Calculated properties

With r²SCAN+rVV10, we obtain for a film of cubic ScPt(110) on cubic Na2O(111) (remark: this method failed a lab check: work of separation) an interface separation energy of 1.13 J m⁻².